Calculations on Zr6Al2BC (Fm-3m) (1 + 1 superlattice) with PBEsol yield a formation energy of -0.48 eV atom⁻¹. With PBEsol, we obtain for Ag₂ZnGeTe₄ (I4̄) a formation energy of -0.12 eV atom⁻¹. Calculations on Hf3Zr3CN (P3) (1 + 1 superlattice) with LDA (remark: doubtful: it includes the strain energy of another functional's geometry) yield a formation energy of -0.77 eV atom⁻¹. Calculations on NaCuBrI (P3m1) with r2SCAN yield a formation energy of -1.01 eV atom⁻¹.